Task: estimate the r2SCAN+rVV10 with HSE06 band edges result for Vac_Cd in CdMgSe2 in No. 160.
Answer: unpaired electron number in the q = +2 state 0.00, unpaired electron number in the q = -1 state 1 and unpaired electron number in the q = -2 state 0.00

Q: What does r2SCAN with HSE06 band edges give for Mo_N in MoMg3N4 in No. 31 (site 2a at 0 0.83 0.14) (remark: further charges may be stable)?
A: The unpaired electron number in the q = +1 state is 2, the unpaired electron number in the q = 0 state is 1, the unpaired electron number in the q = -1 state is 0.00 and the unpaired electron number in the q = -2 state is 1.

Task: estimate the r2SCAN with HSE06 band edges result for P on Al's site in GaAl2P3 in Cc (site 4a at 0.5 0.08 0.5).
Answer: unpaired electron number in the q = +2 state 0.00, unpaired electron number in the q = +1 state 1, unpaired electron number in the q = 0 state 0.00 and unpaired electron number in the q = -1 state 1

Q: What does r2SCAN with HSE06 band edges give for Cl_S in Dy2OS2 in No. 62 (site 4c at 0.32 0.25 0.55) (remark: further charges may be stable)?
A: The unpaired electron number in the q = +1 state is 0.00 and the unpaired electron number in the q = 0 state is 1.

Task: estimate the r2SCAN+rVV10 with HSE06 band edges result for Vac_Te in 2H-molybdenum ditelluride in No. 194.
Answer: unpaired electron number in the q = 0 state 0.00 and unpaired electron number in the q = -1 state 1

Q: What does r2SCAN+rVV10 with HSE06 band edges give for Li_Zn in Zn2HgMgSe4 in No. 121 (remark: further charges may be stable)?
A: The unpaired electron number in the q = 0 state is 1 and the unpaired electron number in the q = -1 state is 0.00.

Q: What does r2SCAN with HSE06 band edges give for Cl on O's site in ZnWO4 in P2/c (site 4g at 0.24 0.12 0.6)?
A: The unpaired electron number in the q = +1 state is 0.00, the unpaired electron number in the q = 0 state is 1 and the unpaired electron number in the q = -1 state is 0.00.

Task: estimate the r2SCAN with HSE06 band edges result for Va_O in gallium vanadate in No. 12 (site 4i at 0.14 0 1.0).
Answer: unpaired electron number in the q = +2 state 0.00 and unpaired electron number in the q = +1 state 1

Task: estimate the r2SCAN with HSE06 band edges result for a vanadium-on-Zn substitution in Ti3Zn2O8 in No. 212 (remark: further charges may be stable).
Answer: unpaired electron number in the q = +3 state 0.00, unpaired electron number in the q = +2 state 1 and unpaired electron number in the q = +1 state 2

Q: What does r2SCAN with HSE06 band edges give for P_S in AgBS2 in No. 161 (site 18b at 0.13 0.02 0.12) (remark: further charges may be stable)?
A: The unpaired electron number in the q = 0 state is 1 and the unpaired electron number in the q = -1 state is 0.00.

Q: What does r2SCAN with HSE06 band edges give for O vacancy in Ca2HfO4 in Pbam (site 4g at 0.23 0.04 0) (remark: further charges may be stable)?
A: The unpaired electron number in the q = +2 state is 0.00, the unpaired electron number in the q = +1 state is 1 and the unpaired electron number in the q = 0 state is 0.00.

Task: estimate the r2SCAN with HSE06 band edges result for interstitial Ba in Ba3Ti2O7 in Fmm2 (remark: further charges may be stable).
Answer: unpaired electron number in the q = +2 state 0.00 and unpaired electron number in the q = +1 state 1

Task: estimate the r2SCAN+rVV10 with HSE06 band edges result for Sr_i in CaSrSe2 in No. 129 (remark: further charges may be stable).
Answer: unpaired electron number in the q = +2 state 0.00 and unpaired electron number in the q = +1 state 1

Task: estimate the r2SCAN with HSE06 band edges result for W_Ta in Ni3Ta2S8 in No. 55 (remark: further charges may be stable).
Answer: unpaired electron number in the q = +1 state 0.00 and unpaired electron number in the q = 0 state 1

Q: What does r2SCAN with HSE06 band edges give for La_i in La3Ba4F17 in No. 1?
A: The unpaired electron number in the q = +3 state is 0.00, the unpaired electron number in the q = +2 state is 1 and the unpaired electron number in the q = +1 state is 2.

Q: What does r2SCAN with HSE06 band edges give for Vac_Te in Mg2Te2O7 in No. 8 (site 2a at 0.72 0 0.37)?
A: The unpaired electron number in the q = +1 state is 1, the unpaired electron number in the q = -1 state is 1 and the unpaired electron number in the q = -2 state is 0.00.

Task: estimate the r2SCAN with HSE06 band edges result for Zr_La in strontium lanthanum gallate in No. 107 (remark: further charges may be stable).
Answer: unpaired electron number in the q = +1 state 0.00 and unpaired electron number in the q = 0 state 1

Q: What does r2SCAN with HSE06 band edges give for W_i in rhombohedral aluminum fluoride?
A: The unpaired electron number in the q = -2 state is 0.00 and the unpaired electron number in the q = -3 state is 1.

Task: estimate the r2SCAN+rVV10 with HSE06 band edges result for Al vacancy in GaAl4Sb5 in Imm2 (site 4d at 0 0.4 0.0) (remark: further charges may be stable).
Answer: unpaired electron number in the q = +1 state 0.00, unpaired electron number in the q = -1 state 2, unpaired electron number in the q = -2 state 1 and unpaired electron number in the q = -3 state 0.00

Task: estimate the r2SCAN+rVV10 with HSE06 band edges result for Li on Zn's site in Mg3ZnTe4 in P-43m (remark: further charges may be stable).
Answer: unpaired electron number in the q = 0 state 1 and unpaired electron number in the q = -1 state 0.00

Task: estimate the r2SCAN with HSE06 band edges result for Mg_Si in modified spinel magnesium orthosilicate (remark: further charges may be stable).
Answer: unpaired electron number in the q = -1 state 1 and unpaired electron number in the q = -2 state 0.00

Q: What does r2SCAN with HSE06 band edges give for interstitial H in Bi4V2O11 in Cm (remark: further charges may be stable; The perfect crystal gains by a distortion that a defect or a carrier set off in another calculation, so it is probably unstable at 0 K, and these numbers are for the undistorted form)?
A: The unpaired electron number in the q = +1 state is 0.00 and the unpaired electron number in the q = 0 state is 1.

Task: estimate the r2SCAN with HSE06 band edges result for O_i in ZnY2O4 in No. 12.
Answer: unpaired electron number in the q = +2 state 0.00, unpaired electron number in the q = 0 state 0.00, unpaired electron number in the q = -1 state 1 and unpaired electron number in the q = -2 state 0.00

Q: What does r2SCAN+rVV10 with HSE06 band edges give for Al vacancy in Al2BiSb in I-42d (remark: further charges may be stable)?
A: The unpaired electron number in the q = +1 state is 0.00, the unpaired electron number in the q = -1 state is 0.00, the unpaired electron number in the q = -2 state is 1 and the unpaired electron number in the q = -3 state is 0.00.